Simulation summary

SiO2 on strained Si0.5Ge0.5(001), lattice-matched in-plane to Si, Si dangling bond (backed by two Si and one Ge, a centre of the Pb family) near the interface, 0.9 Å into the Si0.5Ge0.5 from interface 1, total charge 0, reaction: Si• + HCl → Si-Cl + H by LC-ωPBE (remark: one path at one site in one model; the released atom ends up bonded, not free; not checked against measurements) -> energy of the initial state relative to the neutral dangling bond alone and HCl in the gas 0.56 eV
4H-SiC (space group P63mc), Nb on Si's site, 4H polytype, charge -1, spin 1, on the quasi-cubic site of Si, about C3v symmetry, nucleus: Nb with 5 C at 2.08 to 2.78 Å, part of the defect and with the most spin by DD-PBE0 on HSE06 geometries (remark: transition-metal guests' couplings missed their lab check; the orbital term is left out, and may be large) -> axial ⁹³Nb hyperfine coupling b (A∥ = a + 2b) 21.6 MHz
gaseous AgCl(PMe3), name: chloro(trimethylphosphine)silver by G0W0@ωB97X-D3(BJ)//ωB97X-D3(BJ) (remark: not checked against measurements) -> binding energy of occupied level 7 (counted from the highest, with levels of like energy grouped) 13.3 eV, binding energy of occupied level 8 (counted from the highest, with levels of like energy grouped) 14.8 eV, binding energy of occupied level 9 (counted from the highest, with levels of like energy grouped) 15.3 eV, binding energy of occupied level 10 (counted from the highest, with levels of like energy grouped) 16.0 eV, binding energy of occupied level 11 (counted from the highest, with levels of like energy grouped) 16.4 eV, binding energy of occupied level 12 (counted from the highest, with levels of like energy grouped) 19.0 eV
AlAs coherently grown on (001)-oriented GaAs, mean line of the regular Ga atoms inside the GaAs in a stack by r2SCAN ΔSCF on HSE06 geometries (remark: one small model of the interface) -> difference of the Ga 2p binding energy from that of gaseous GaCl3 (the solid's counted from the valence band maximum of GaAs, and the gas's from the vacuum level) -9.43 eV
gas-phase ion-pair formation e⁻ + MnCp(CO)(PH3) → MnCp(CO)⁻ + PH3⁺ + e⁻ by r2SCAN-D4//ωB97X-D3(BJ) (remark: not checked against measurements; a ground state's spin is unsure) -> thermochemical threshold energy at 0 K 9.85 eV
GaF3·HN(CH3)2 adduct preceding gas-phase protolysis to Ga(N(CH3)2)F2 and HF, spin-zero state by PW6B95-D3(BJ)//ωB97X-D3(BJ) (remark: not checked against measurements) -> enthalpy at 298 K relative to the separated reactants -173.5 kJ/mol
wurtzite GaN (space group P63mc), Be on Ga's site next to a vacancy of Ga, net spin 3 μB at charge -1 and 2 μB at charge -2, in a metastable form at charge -2 by DFT (r2SCAN) (remark: the spin is unsure; from an extrapolated curve; such barriers missed their lab check, and real ones can be far lower) -> classical capture barrier from the configuration-coordinate curves (electron capture at charge -1) 0.50 eV, classical capture barrier from the configuration-coordinate curves (hole capture at charge -2) 0.64 eV
the reaction BH3* → BH2* + H* on Mo(321) precovered with 1.8 acac per nm², 1.67 nm² cell, acac: acetylacetonate by harmonic transition-state theory on rev-vdW-DF2 (remark: this method missed its lab check on clean surfaces' barriers; the layer has a lower arrangement that the search missed) -> log10 of the forward rate constant in s⁻¹ (200 °C) 13.0, log10 of the forward rate constant in s⁻¹ (300 °C) 13.1, log10 of the forward rate constant in s⁻¹ (400 °C) 13.1, log10 of the backward rate constant in s⁻¹ (300 °C, per site at unit coverages) 6.6
Ru growth on Ru(10-11) by thermal ALD with alternating pulses of Ru(acac)2(CO)2 and HCOOH, doses: 10 Pa for 2 s then 100 Pa for 10 s, with 5 s purges, acac: acetylacetonate by a mean-field microkinetic model on rev-vdW-DF2 (worse than guessing on published processes) (remark: this model missed its lab check; the precursor already loosens a ligand as it lands; the model has no sink for the precursor's carbon, so any that stays limits growth; self-limited growth) -> net Ru growth per cycle (400 °C) 2.8 atoms/nm²
amorphous In-Zn oxide (In:Zn = 1:1), O atom (bonded to 2 In and 2 Zn; 2.82 Å from the defect) at interstitial H (charge -1; as H on metal; nearest metals Zn at 1.7 Å, Zn at 1.7 Å, Zn at 2.1 Å, In at 3.4 Å and Zn at 3.5 Å) by LAK on r2SCAN geometries (remark: such values missed their lab check; a learned potential made the glass; usually not the lowest form at this charge; includes a lasting rearrangement of the glass; the sign means little, as η is near 1) -> quadrupole coupling C_Q of ¹⁷O -1.55 MHz
anosovite-type Ta3N5, substitutional Mn on the Ta site, occupying 8f with 6 N neighbours at an average 2.09 Å by DD-RSH-CAM (remark: a lower state may be missing; a further charge may be stable; this method missed its lab check) -> lowest stable charge -2 e
monolayer AgBiP2S6 in the CuInP2S6 structure, upward dipole, relaxed starting from a polar structure by DFT-PBEsol (remark: the same calculation in r2SCAN+rVV10 missed its lab check) -> height of the mobile cation above the layer's middle 0.486 Å
decomposition step of surface-bound cyclic CCCH2CHCCHCH2CH to cyclic CCCHCH2CHCCHCH plus adsorbed H on Pt(111) by harmonic transition-state theory on RPBE//rev-vdW-DF2 -> log10 of the forward rate constant in s⁻¹ (200 °C) 3.2, log10 of the forward rate constant in s⁻¹ (300 °C) 5.0, log10 of the forward rate constant in s⁻¹ (400 °C) 6.3, log10 of the backward rate constant in s⁻¹ (300 °C, per site at unit coverages) 5.3
FSG dielectric (SiOF) with [F] = 7 at.% (Si36F8O68), reaction Si-O + H2S → Si-SH + H-O of one molecule with one Si-O bond, site selected as typical, Si–O distance 1.61 Å, first shell of 4 O for the attacked Si and 2 Si for the leaving O, Si–O–Si = 168° by r2SCAN on r2SCAN+rVV10 geometries (remark: barely checked against measurements; the glass is a bond-switching model; probably about 0.2 eV too low, to judge by coupled cluster on molecules) -> transition-state energy (relative to the free gas and the empty glass) 2.45 eV, activation barrier (from the molecule's lowest state beside the bond) 1.99 eV
single Pb atom on free-standing monolayer 1H-MoSe2 with one Se of the top layer substituted by O by HSE06+rVV10 on r2SCAN+rVV10 geometries (remark: not checked against measurements; assumes that the spin changes freely) -> barrier to pass through the sheet from where it lands (from above) 4.67 eV, barrier to pass through the sheet from where it lands (from below) 4.31 eV
gas-phase dissociative electron attachment e⁻ + Ti(NMe2)3(OSiH3) → Ti(NMe2)3⁻ + SiH3O by r2SCAN-D4//ωB97X-D3(BJ) (remark: not checked against measurements; a ground state's spin is unsure) -> thermochemical threshold energy at 0 K 5.37 eV